Calculated properties

We ran rev-vdW-DF2 on the band of the O-H stretch of weakly hydrogen-bonded OH bonded to Hf and Si (mixed with the O-H stretch of hydrogen-bonded OH bonded to Si; one mode per cell) at the reacting site after the step O-HfCl3* + HCOOH → O-HfCl2(O2CH)* + HCl (earlier: HfCl4 binds at O-H and loses Cl as HCl) on alpha-cristobalite SiO2 (101) surface carrying 4.9 × 10¹⁴ single silanols/cm² (A_cell = 1.6 nm²) (remark: the product may have lower forms) and found that its ⟨d⟩ of the stretching bonds is 0.986 Å.
When the band of the O-H stretch of hydrogen-bonded OH bonded to three Al (one mode per cell) at the reacting site after the step O-SiMe3* + Al2Me6 → O-Al2Me5* + SiMe4 (earlier: SiMe3(NMe2) binds at O-H and loses NMe2 as HNMe2) on OH-terminated α-Al2O3(0001) with 15.3 bridging OH nm⁻² (A_cell = 1.4 nm²) is calculated with rev-vdW-DF2 (remark: the product may have lower forms), the ⟨d⟩ of the stretching bonds is 1.010 Å.